DFT results

Compound  Space group  System  Functional  Remark  Isotropic ⁵⁵Mn hyperfine coupling a [MHz]  Axial ⁵⁵Mn hyperfine coupling b (A∥ = a + 2b) [MHz]
hexagonal lanthanum oxide  P-3m1, no. 164  Mn atom occupying a La lattice site (MnLa), charge -1, spin 5/2, about C3v symmetry, nucleus: Mn with 4 O at 2.08 to 2.15 Å, part of the defect and with the most spin  PBEsol on HSE06 geometries  transition-metal guests' couplings missed their lab check; the orbital term is left out, and may be large  -82.8  -0.84